- diamond cubic Si (Fd-3m), interstitial C next to interstitial F, charge 0, Cs symmetry, atom: the defect's C, with 3 Si as neighbours: r2SCAN Einstein frequency along the stiffest axis (all other atoms fixed) 809 cm⁻¹, ν̃_E (intermediate-stiffness axis, all other atoms fixed) 753 cm⁻¹, single-atom vibrational frequency in the softest direction with all other atoms frozen 324 cm⁻¹
- β-Si3N4, H_i–B_Si, charge 0, C1 symmetry, atom: the defect's H, with 1 N as neighbours: r2SCAN Einstein frequency along the stiffest axis (all other atoms fixed) 3413 cm⁻¹, ν̃_E (intermediate-stiffness axis, all other atoms fixed) 1141 cm⁻¹, single-atom vibrational frequency in the softest direction with all other atoms frozen 520 cm⁻¹
- α-quartz SiO2 (P3221), S on O's site next to interstitial H, charge +1, C1 symmetry, atom: the defect's H, with 1 S as neighbours: r2SCAN Einstein frequency along the stiffest axis (all other atoms fixed) 2388 cm⁻¹, ν̃_E (intermediate-stiffness axis, all other atoms fixed) 847 cm⁻¹, single-atom vibrational frequency in the softest direction with all other atoms frozen 712 cm⁻¹
- 4H-SiC (P63mc), interstitial Si, 4H polytype, charge 0, Cs symmetry, atom: the defect's Si, with 3 C and 5 Si as neighbours: r2SCAN (remark: further local modes may be missing) Einstein frequency along the stiffest axis (all other atoms fixed) 601 cm⁻¹, ν̃_E (intermediate-stiffness axis, all other atoms fixed) 446 cm⁻¹, single-atom vibrational frequency in the softest direction with all other atoms frozen 385 cm⁻¹